DFT results

When MnSnN2 (No. 122) is calculated with PBEsol (remark: not the ground state; without LO-TO splitting), the top zone-centre optical mode is 580 1/cm.
When Sc3AsS2Se4 (Cm) is calculated with rVV10 (remark: without LO-TO splitting), the top zone-centre optical mode is 305 1/cm.
We ran r2SCAN+D3(BJ)-ATM on YGaAl2N4 (No. 25) (under uniaxial strain of +3.6% in the [010] direction, other dimensions fixed) (remark: without LO-TO splitting) and found that its top zone-centre optical mode is 701 1/cm.
We ran rVV10 on GaSeF (No. 160) (at p = 6 GPa) (remark: without LO-TO splitting) and found that its top zone-centre optical mode is 575 1/cm.
When V4SnTe8 (No. 216) is calculated with r2SCAN (remark: doubtful; without LO-TO splitting), the top zone-centre optical mode is 265 1/cm.
When Ga2AlBN4 (No. 111) (under biaxial strain of -0.75% in the (001) plane) is calculated with PBEsol (remark: without LO-TO splitting), the top zone-centre optical mode is 759 1/cm.
When AgTlSe (No. 62) is calculated with r2SCAN (remark: without LO-TO splitting), the top zone-centre optical mode is 155 1/cm.
We ran PBEsol on La3GaO (P4/mmm) (remark: without LO-TO splitting) and found that its top zone-centre optical mode is 371 1/cm.
When Cs2Li2ThO4 (C2/m) is calculated with PBEsol (remark: without LO-TO splitting), the top zone-centre optical mode is 553 1/cm.
We ran MACE-MPA-0 (machine-learned potential) on InGa3PSb3 (No. 8) (remark: without LO-TO splitting) and found that its top zone-centre optical mode is 224 1/cm.
We ran AM05 on Hf2ZnN (P63/mmc) (remark: without LO-TO splitting) and found that its top zone-centre optical mode is 557 1/cm.
When Si2GeSn (Cm) is calculated with r2SCAN (remark: without LO-TO splitting), the top zone-centre optical mode is 428 1/cm.